Calculated properties

Calculations on tetragonal ordered Hg0.4Cd0.4Zn0.2Te (I-4m2) (start: HSE06) with G₀W₀@HSE06 (with r2SCAN's spin-orbit coupling added) yield a spin-orbit-corrected minimum direct gap from HSE06-based G₀W₀ of 0.88 eV and a smallest vertical gap relative to the band gap Eg, both from HSE06-based G₀W₀ with spin-orbit effects included of 0.00 eV.